First-principles data

Al(N(CH3)2) adsorbed on Al/Rh-terminated RhAl(110) precovered with 4.0 Cl per nm², supercell area of 1.01 nm² | rev-vdW-DF2 | net Bader charge on the adsorbate: 1.29 e | work function change on adsorption: -0.29 eV | highest harmonic wavenumber of the adsorbate: 3028 cm-1
sapphire (Al2O3), complex formed by C incorporated on the Al sublattice and Hf incorporated on the Al sublattice, charge +2, atom: Hf with 6 O at 2.02 to 2.06 Å, part of the defect | HSE06 ΔSCF on r2SCAN geometries (remark: such values missed their lab check, which had only other elements; the frozen core may make Hf's shifts 10 to 20% too large) | core-level Hf 4f binding-energy shift (relative to Hf on Al's site at charge +1): -0.44 eV
ZrSiO4 (space group I41/amd), vacancy of O next to interstitial H, charge +1, Cs symmetry, atom: the defect's H, with 1 Si and 1 Zr as neighbours | r2SCAN meta-GGA (remark: the H fills the vacancy) | single-atom (Einstein) wavenumber (stiffest axis, with all other atoms held): 2013 cm-1 | single-atom (Einstein) wavenumber (middle axis, with all other atoms held): 959 cm-1 | single-atom (Einstein) wavenumber (softest axis, with all other atoms held): 750 cm-1
AlMe2(OiPr) adsorbed on fluorinated rutile TiO2(110), with 5.2 terminal F and 5.2 bridging F per nm², not dissociated, surface concentration 0.87E14 cm-2 | r2SCAN+rVV10 (remark: the surface is metastable, as it has a lower form; at best metastable, as a reacted form is lower in r2SCAN+rVV10; a bond of the surface opens) | deformation energy of the surface: 3.25 eV | deformation energy of the adsorbate: 1.41 eV | interaction energy of the deformed adsorbate and surface: -6.34 eV | nonlocal dispersion term of the adsorption energy: -0.50 eV
bulk ZnCl2 (space group Pna21), etch reaction ZnCl2(s) + PEt3(g) → ZnCl2(PEt3)(g) | RPBE//r2SCAN+rVV10 (remark: only r2SCAN+rVV10 has a lab check's verdict) | overall reaction energy per atom removed: -0.35 eV
amorphous In-Zn-O with In:Zn = 1:5, Zn atom (bonded to 4 O; 2.61 Å from the defect) at an O vacancy holding two H (charge +2; as one H on metal and a hydroxyl; the missing O was bonded to 2 In and 2 Zn; nearest metals Zn at 1.8 Å, In at 2.4 Å, In at 2.4 Å, Zn at 2.8 Å and Zn at 3.6 Å) | r2SCAN meta-GGA (remark: not checked against measurements; a learned potential made the glass; without the cell's charged background, about 0.2 eV higher per unit of positive charge; with the core hole its sign may differ) | initial-state Zn 1s binding-energy shift (relative to its element's mean in the defect-free film): 0.22 eV | initial-state Zn 1s binding-energy shift (relative to the same atom without the defect): 0.23 eV
splitting of surface-bound SiH4 into adsorbed SiH3 and one hydrogen adatom on the silicon-terminated (110) face of Mo3Si precovered with 6.7 iodine atoms per square nanometer, supercell area of 1.35 nm² | optB88-vdW//rev-vdW-DF2 (remark: the same calculation in rev-vdW-DF2 missed its lab check on clean surfaces' barriers; an adsorbed state may be short-lived; the layer rearranges into a higher form than its reference, and a lower one may exist) | activation barrier from the adsorbed reactant: 1.05 eV
bare Pnma-NiSi(010) (shortest cell edge along b), O atom (bonded to C and Ti, and to Si of the surface; one of 3 alike) of intact adsorbed Ti(OMe)4, θ = 0.89 nm⁻² | r2SCAN+rVV10 (remark: the thin slab distorts; the surface is metastable, as it has a lower form; partly dissociated, with a bond stretched by over 18%) | bond length O-C: 1.43 Å | bond length O-Ti: 2.09 Å | bond length O-Si (to the surface): 1.75 Å | height above the adsorbate-free surface's top heavy atom: 1.7 Å
S monomer on monolayer MoTe2 | rev-vdW-DF2 (remark: the same calculation in r2SCAN+rVV10 missed its lab check on barriers; assumes that the spin changes freely along the path) | hopping diffusion barrier in the easiest direction: 1.070 eV
interstitial Co atom in a-SiO2 with an OH:Si ratio of 1:6, defect charge +3, E_F at mid-gap, mean over cells (lowest-energy site in each) | r2SCAN meta-GGA (remark: not checked against measurements; the glass is a bond-switching model; charge or spin leaves the guest in some cells) | solution energy (against bulk Co): 7.60 eV | solution energy (against a free Co atom): 2.98 eV
amorphous In-Zn-O with In:Zn = 1:2, Zn atom (neighbours O at 2.06, 2.08, 2.10 and 2.12 Å; H at 1.72 Å; nearest metal Zn at 2.93 Å; 1.72 Å from the defect) at an O vacancy with one H 2.9 Å away (charge -1; as H on metal; the missing O was bonded to 4 Zn; the metals nearest to the vacant site are Zn at 1.5 Å, Zn at 1.6 Å, Zn at 1.8 Å, Zn at 2.3 Å and Zn at 3.2 Å) | LAK ΔSCF on r2SCAN geometries (remark: not checked against measurements; a learned potential made the glass; it may ionize in a larger cell; metals trap two of the electrons, and in HSE06 such forms are almost never as stable as charge +1; without the cell's charged background, about 0.2 eV higher per unit of positive charge) | core-level Zn 2p binding-energy shift (relative to its element's mean in the defect-free film): -0.36 eV
the reaction Ir(CH2CHCH2)3* + O* → Ir(CH2CHCH2)2(CH2CHCH)* + OH* on Ir(111) precovered with 7.4 O per nm², 1.61 nm² cell | optB88-vdW//rev-vdW-DF2 (remark: the same calculation in rev-vdW-DF2 missed its lab check on clean surfaces' barriers; the barrier may be far too high, as the path may not begin at the reactant's lowest pose) | activation barrier from the separately adsorbed reactants: 1.47 eV